Within HSE06 ΔSCF on r²SCAN+rVV10 geometries, a surface F atom (bonded to Hf, and to Hf of the adsorbate; 0.5 Å above the adsorbate-free surface's top heavy atom) beside intact adsorbed HfCp(NMe2)3 on fluorinated m-HfO2(-111) at a coverage of 18.3 F atoms nm⁻² (coverage 0.76 per nm²) (remark: its lab check passed, but had no case like this; the surface is metastable, as it has a lower form; a bond of the surface opens) is found to have a F 1s core-level binding energy (CLBE, from the surface's pre-adsorption vacuum level, aligned to one measured peak) of 692.68 eV.

Within HSE06 ΔSCF on r²SCAN+rVV10 geometries, an F atom (bonded to Si of the surface; one of 2 alike) of reacted CHF3 (split into CHF (on N) and 2 × F (on Si)) on clean (0001) surface of β-Si3N4 (coverage 0.67 per nm²) (remark: its lab check passed, but had no case like this; the surface is metastable, as it has a lower form; other products may be lower) is found to have a F 1s core-level binding energy (CLBE, from the surface's pre-adsorption vacuum level, aligned to one measured peak) of 691.26 eV.